crystal	symmetry	case	theory	result
powellite (MoCaO$_4$)	-	+1% isotropic strain within the (001) plane	SevenNet-0 (machine-learned potential)	strain energy 1.079 meV/atom; average in-plane stress (tensile positive) 1.240 GPa
Ag$_3$PS$_4$	No. 121	-3% biaxial (001) strain at constant perpendicular cell length	SCAN+rVV10	strain energy 17.58 meV/atom; average in-plane stress (tensile positive) -4.779 GPa
ordered Cd$_{0.5}$Hg$_{0.5}$S$_{0.25}$Te$_{0.75}$	No. 156	-1% isotropic strain within the (0001) plane	rMS-RPBEl	strain energy 1.634 meV/atom; average in-plane stress (tensile positive) -0.689 GPa
Tb$_2$Ba$_3$O$_5$Cl$_2$	No. 139	-1.2% isotropic strain within the (110) plane	SevenNet-l3i5 (machine-learned potential)	strain energy 2.460 meV/atom; average in-plane stress (tensile positive) -1.596 GPa
Mo$_2$S$_3$	No. 11	+0.75% isotropic strain within the (001) plane	r²SCAN	strain energy 0.926 meV/atom; average in-plane stress (tensile positive) 1.397 GPa
PbY$_3$C	No. 221	-1.6% isotropic strain within the (110) plane	PET-MAD-S 1.6 (machine-learned potential)	strain energy 6.881 meV/atom; average in-plane stress (tensile positive) -2.953 GPa
SnSi7C2	Cm	-0.8% biaxial strain in the (001) plane	MACE-MPA-0 (machine-learned potential)	strain energy 0.920 meV/atom; average in-plane stress (tensile positive) -1.068 GPa
Sc$_2$LuLa$_3$O$_9$	No. 156	-2% isotropic strain within the (0001) plane	r²SCAN	strain energy 9.718 meV/atom; average in-plane stress (tensile positive) -5.464 GPa
ordered Zr$_{0.5}$Ti$_{0.5}$GeO$_4$	No. 82	+2.4% biaxial (001) strain at constant perpendicular cell length	SevenNet-0 (machine-learned potential)	strain energy 19.84 meV/atom; average in-plane stress (tensile positive) 12.11 GPa
AlGa$_4$InP$_6$	No. 25	ε_[001] = +3%, uniaxial	GFN1-xTB (tight binding)	strain energy 4.428 meV/atom; uniaxial stress (+ tensile, − compressive) 2.140 GPa
NiAl3	Pmmm	+0.8% biaxial strain in the (001) plane	PET-OMAD-S (machine-learned potential)	strain energy 0.931 meV/atom; average in-plane stress (tensile positive) 1.352 GPa
Pd2Cu13	P-1	+3% biaxial strain in the (001) plane, other dimensions held	MEAM (force field)	strain energy 20.18 meV/atom; average in-plane stress (tensile positive) 8.323 GPa